Simulation summary

- orthorhombic PbCsI₃ [Cmcm], (001)-plane biaxial strain: +1.6%: r²SCAN calculated bandgap 2.73 eV
- Ca6HfS8 [Fm-3m], -3% uniaxial strain along [111]: HSE lattice parameter a 11.26 Å, crystallographic density Dx 3.144 g/cc, nearest-neighbor distance averaged over all atoms 2.696 Å, minimum distance from S to its nearest neighbors 2.566 Å, longest S bond length in the first coordination shell 2.841 Å, average transverse strain 0.809 %
- orthorhombic CuPd₃Mg₄ [Fmmm]: r²SCAN electronic density of states near the Fermi level (within about 0.4 eV) 0.335 states/eV per atom
- monoclinic BiAlO₃ [C2/m]: WC me* 0.73 m_e
- tetragonal ZnAg₂F₄ [I4/mmm]: evGW0@r2SCAN calculated Eg (direct) 4.711 eV
- Co2HfGe2 [I4/mmm]: SevenNet-l3i5 (machine-learned potential) formation energy per atom -0.45 eV atom⁻¹
- tetragonal GaZn₃Au₄Ba₂ [P4̄m2], (001)-plane biaxial strain: +4.5%: WC calculated bandgap 0.00 eV
- trigonal TiZnN₂ [P3m1]: RPA@r2SCAN formation energy per atom -0.89 eV atom⁻¹
- ZrMn6GaSi5 [P-6m2]: SevenNet-0 (machine-learned potential) elastic stiffness coefficient c44 53.76 GPa, Voigt-Reuss-Hill Poisson ratio ν_VRH 0.355, polycrystalline longitudinal sound velocity 6.300 km/s, polycrystalline transverse sound velocity 2.983 km/s, θD from elastic constants 426.6 K
- rhombohedral Co₃RuY₂ [R3̄m]: PET-OMat-S (machine-learned potential) formation energy per atom -0.21 eV atom⁻¹
- AuAl [P21/m], +1.5% uniaxial strain along [001]: GGA-PBEsol volume 16.9 Å³ per atom
- rhombohedral In₅AsAlP₇ [R3m], (0001)-plane biaxial strain: -1%: r²SCAN electronic density of states near the Fermi level (within about 0.4 eV) 0.159 states/eV per atom, ΔE vs. the undeformed cell 2.507 meV atom⁻¹, mean in-plane normal stress in the tension-positive convention -1.599 GPa
- CdAlSbTe [R3m]: MS2 calculated bandgap 1.43 eV
- rhombohedral ZrMg₂GeO₆ [R3]: MACE-MPA-0 (machine-learned potential) Hill shear modulus 90.51 GPa, Hill Young's modulus EH 230.4 GPa, elastic stiffness coefficient c11 297.9 GPa, elastic stiffness coefficient c12 113.5 GPa, elastic stiffness coefficient c13 102.5 GPa, elastic stiffness coefficient c33 288.5 GPa
- Ag7Ga [Fmmm]: HSE formation energy per atom -0.01 eV atom⁻¹
- Ti4NbCN4 [R3m]: BEEF-vdW electronic density of states near the Fermi level (within about 0.2 eV) 0.414 states/eV per atom